## orthorhombic ordered Ba₀.₂₅Ca₀.₇₅S (Cmmm)
LDA (VWN) results
theoretical bandgap energy: 1.99 eV

## orthorhombic Mg₂Si₃ (magnesium silicide) (Pnnm)
HISS results
theoretical bandgap energy: 0.00 eV